Calculated properties

one-shot HSE06 on r2SCAN+rVV10 orbitals and geometries gives an antipolar o-ZrO2 (010) film (Pbca, freestanding, 6 cation layers thick) (indexed on a 10.1 × 5.3 × 5.1 Å cell, at +1.5% biaxial strain, bare) (remark: not checked against measurements; the k-mesh can miss a band edge) an electron affinity E_vac − EC (bulk EC, avg. of both faces) of 4.08 eV.
r2SCAN+rVV10 predicts that a free-standing (001) slab of tetragonal (P42/nmc) Hf0.5Zr0.5O2 with 6 cation layers (indexed on a 3.6 × 3.6 × 5.2 Å cell, Hf and Zr in alternate planes, at +3% biaxial strain, bare, held to its symmetry) (remark: not checked against measurements; keeps its phase only while its symmetry is held; the k-mesh can miss a band edge) has an electron affinity E_vac − EC (bulk EC, avg. of both faces) of 3.62 eV.
one-shot HSE06 on r2SCAN+rVV10 orbitals and geometries gives a free-standing (100) slab of nonpolar orthorhombic (Pbcn) HfO2 with 6 cation layers (indexed on a 4.9 × 5.7 × 5.2 Å cell, at -1.5% biaxial strain, bare) (remark: not checked against measurements; the k-mesh can miss a band edge) an electron affinity E_vac − EC (bulk EC, avg. of both faces) of 1.98 eV.
one-shot HSE06 on r2SCAN+rVV10 orbitals and geometries gives a free-standing (001) film of 6 cation layers cut from anatase (I41/amd) TiO2 (2×2 cell, with 3 HCl taken up on each face per 57 Å² cell) (remark: not checked against measurements; sensitive to the arrangement of H; one-shot gaps come out too wide in this compound; the k-mesh can miss a band edge) an electron affinity from the bulk band edge for the surface with the higher vacuum level of 5.10 eV and an electron affinity from the bulk CBM at the surface with the lower vacuum level of 5.06 eV.